Computed values

formula, space group, case, method, electronic density of states near the Fermi level (within about 0.2 eV) [states/eV per atom]
Ti2TaHfSe8, "C2/m, No. 12", "2D sheet, number of layers: 2", DFT-LDA, 0.431